Task: estimate the GGA-PBE result for a FeB-type lanthanum monosilicide(010) slab (8.0 Å thick).
Answer: work function Φ 2.86 eV